The magnesium-nitrogen pair (Mg<sub>In</sub>–N<sub>P</sub>) in InP (-1 charge state, C_3v configuration) was studied in r2SCAN, where its bond length Mg-N (at the defect, 64-site cell, one k-point) equals 2.135 Å and its net spin moment equals 0 μB.